Compound, Symmetry, Functional, Compression modulus [GPa]
Pb3HgSe2Te2, R-3m, GFN1-xTB (tight binding), 86